Computed values

the aqueous species Zr(HPO4)(OH)3(H2O)2⁻ (distorted octahedral, singlet, ligand bound by 1 phosphoryl O, protonated at phosphoryl O; ligand, in any protonation state: phosphate) was studied in B3LYP-D4/C-PCM with no outer waters, where its bond length from Zr to the ligand's phosphoryl O equals 2.110 Å, its d_min(Zr–OH) equals 2.007 angstrom, its Zr–OH bond length (max) equals 2.019 angstrom, its d_min(Zr–OH2) equals 2.338 angstrom and its longest Zr–OH2 bond length equals 2.362 angstrom.